Q: What does r2SCAN give for C2GeNb4S in P-6m2?
A: The Nb 4d orbital occupancy per atom is 4.1, the Nb 4d-band center vs. E_F (occupied states) is -3.80 eV, the Ge 4s orbital occupancy per atom is 1.4, the Ge 4s-band center vs. E_F (occupied states) is -9.00 eV, the Ge 4p orbital occupancy per atom is 2.8 and the Ge 4p-band center vs. E_F (occupied states) is -3.10 eV.

Task: estimate the r2SCAN+rVV10 result for C16H16BClFeO3 in P-1.
Answer: C 2p orbital occupancy per atom 2.8, DOS-weighted average of E − E_VBM over occupied C 2p states -4.62 eV, O 2p orbital occupancy per atom 4.4, DOS-weighted average of E − E_VBM over occupied O 2p states -5.45 eV, Cl 3p orbital occupancy per atom 5.3 and DOS-weighted average of E − E_VBM over occupied Cl 3p states -2.89 eV

Task: estimate the r2SCAN result for CoIn5Tm in P4/mmm.
Answer: Tm 5d orbital occupancy per atom 2.4, Tm 5d-band center vs. E_F (occupied states) -2.57 eV, Co 3d orbital occupancy per atom 8.0, Co 3d-band center vs. E_F (occupied states) -1.37 eV, In 5s orbital occupancy per atom 1.1 and In 5s-band center vs. E_F (occupied states) -5.95 eV

Task: estimate the r2SCAN result for Ba2CuNiP2 in P-6m2.
Answer: P 3p orbital occupancy per atom 4.5 and P 3p-band center vs. E_F (occupied states) -2.66 eV

Q: What does r2SCAN give for CeRhGe3 in I4mm?
A: The Ce 5d orbital occupancy per atom is 2.1, the Ce 5d-band center vs. E_F (occupied states) is -3.15 eV, the Ce 4f orbital occupancy per atom is 1.2, the Ce 4f-band center vs. E_F (occupied states) is -0.52 eV, the Rh 4d orbital occupancy per atom is 8.4 and the Rh 4d-band center vs. E_F (occupied states) is -3.24 eV.

Task: estimate the r2SCAN+rVV10 result for C36H42Cr in C2.
Answer: Cr 3d orbital occupancy per atom 4.8, DOS-weighted average of E − E_VBM over occupied Cr 3d states -1.35 eV, C 2p orbital occupancy per atom 3.1, DOS-weighted average of E − E_VBM over occupied C 2p states -5.97 eV, H 1s orbital occupancy per atom 0.7 and DOS-weighted average of E − E_VBM over occupied H 1s states -6.39 eV

Task: estimate the r2SCAN result for TaMnNiPt in Pmmm.
Answer: Pt 5d orbital occupancy per atom 8.9 and Pt 5d-band center vs. E_F (occupied states) -4.65 eV

Task: estimate the r2SCAN+rVV10 result for BaTeSe in C2.
Answer: Ba 5p orbital occupancy per atom 6.0, DOS-weighted average of E − E_VBM over occupied Ba 5p states -12.70 eV, Te 5s orbital occupancy per atom 1.9, DOS-weighted average of E − E_VBM over occupied Te 5s states -10.21 eV, Te 5p orbital occupancy per atom 4.7 and DOS-weighted average of E − E_VBM over occupied Te 5p states -1.78 eV

Q: What does r2SCAN+rVV10 give for Cl6GaTl2Y in R-3?
A: The Ga 4p orbital occupancy per atom is 0.8, the Cl 3p orbital occupancy per atom is 5.4 and the DOS-weighted average of E − E_VBM over occupied Cl 3p states is -2.38 eV.

Q: What does r2SCAN+rVV10 give for NbS4Ta in P-6m2?
A: The Ta 5d orbital occupancy per atom is 3.8, the Nb 4d orbital occupancy per atom is 4.0, the S 3p orbital occupancy per atom is 4.4 and the S 3p-band center vs. E_F (occupied states) is -3.25 eV.

Task: estimate the r2SCAN result for La4RuZn in F-43m.
Answer: Zn 3d orbital occupancy per atom 10 and Zn 3d-band center vs. E_F (occupied states) -6.86 eV

Task: estimate the r2SCAN+rVV10 result for CdB12H12 in Cc.
Answer: Cd 4d orbital occupancy per atom 10, DOS-weighted average of E − E_VBM over occupied Cd 4d states -7.58 eV, B 2p orbital occupancy per atom 2.4, DOS-weighted average of E − E_VBM over occupied B 2p states -2.78 eV, H 1s orbital occupancy per atom 1.0 and DOS-weighted average of E − E_VBM over occupied H 1s states -2.88 eV

Q: What does r2SCAN give for Li2PaPt2 in R-3m?
A: The Pa 6d orbital occupancy per atom is 3.1, the Pa 6d-band center vs. E_F (occupied states) is -3.14 eV, the Pa 5f orbital occupancy per atom is 1.6, the Pa 5f-band center vs. E_F (occupied states) is -1.84 eV, the Pt 5d orbital occupancy per atom is 8.9 and the Pt 5d-band center vs. E_F (occupied states) is -3.94 eV.

Q: What does r2SCAN give for BaMgPd in P4/nmm?
A: The Ba 5p orbital occupancy per atom is 6.0, the Ba 5p-band center vs. E_F (occupied states) is -14.23 eV, the Pd 4d orbital occupancy per atom is 9.7 and the Pd 4d-band center vs. E_F (occupied states) is -2.98 eV.

Task: estimate the r2SCAN result for Cu4InLa in F-43m.
Answer: La 5d orbital occupancy per atom 2.6, DOS-weighted average of E − E_VBM over occupied La 5d states -3.12 eV, La 4f orbital occupancy per atom 0.2, DOS-weighted average of E − E_VBM over occupied La 4f states -1.93 eV, Cu 3d orbital occupancy per atom 9.7 and DOS-weighted average of E − E_VBM over occupied Cu 3d states -3.09 eV

Task: estimate the r2SCAN result for CsF4In in Pbcm.
Answer: F 2p orbital occupancy per atom 5.7 and DOS-weighted average of E − E_VBM over occupied F 2p states -1.15 eV

Q: What does r2SCAN give for F4InLi in Pbcn?
A: The In 5s orbital occupancy per atom is 0.4, the DOS-weighted average of E − E_VBM over occupied In 5s states is -4.17 eV, the In 5p orbital occupancy per atom is 0.5, the DOS-weighted average of E − E_VBM over occupied In 5p states is -2.53 eV, the F 2p orbital occupancy per atom is 5.7 and the DOS-weighted average of E − E_VBM over occupied F 2p states is -1.42 eV.

Q: What does r2SCAN give for Bi3C2Sc7 in Cmmm?
A: The Sc 3d orbital occupancy per atom is 1.9, the Sc 3d-band center vs. E_F (occupied states) is -2.42 eV, the C 2p orbital occupancy per atom is 3.5, the C 2p-band center vs. E_F (occupied states) is -3.08 eV, the Bi 6s orbital occupancy per atom is 1.7 and the Bi 6s-band center vs. E_F (occupied states) is -11.81 eV.